{"compound": "La2O2(SeO4)", "space_group": "C2/c", "method": "HSE06", "calculated min. direct gap [eV]": 5.64, "density [g/cm³]": 5.81}
{"compound": "Co4 Cu3 Hf4 Mg3 Sb7", "space_group": "R3", "system": "(2-1-13)-oriented surface, spin polarization neglected", "method": "r2SCAN", "remark": "may be polar", "γ_surf [J m-2]": 1.47}
{"compound": "Al1 B3 O6", "space_group": "P21/c", "system": "(001)-oriented surface", "method": "r²SCAN+rVV10", "semilocal ionisation potential IP = E_vac − EV [eV]": 9.25, "electron affinity (semilocal DFT) [eV]": 3.27}
{"compound": "Ba4 Na1 S4 Si1", "space_group": "I-4", "method": "HSE06", "calculated electronic band gap [eV]": 3.05}
{"compound": "BaCu2O2", "space_group": "I41/amd", "method": "r2SCAN", "calculated min. direct gap [eV]": 1.58}
{"compound": "B1 N2 Nd1", "space_group": "R-3c", "method": "r2SCAN", "B0 [GPa]": 157}
{"compound": "Al1 La1 Mn1 O6 Sr1", "space_group": "P63/mmc", "method": "r²SCAN+rVV10", "largest local moment [μ_B]": 2.36, "μ_0M_s [T]": 0.00, "magnetic energy difference ΔE = E_other − EFM (lowest-energy other order) [meV per magnetic atom]": -17}
{"compound": "La5Mo2O12", "space_group": "C2", "system": "(01-2) surface", "method": "r²SCAN+U", "adsorption energy of atomic hydrogen on a surface anion [eV]": -0.66}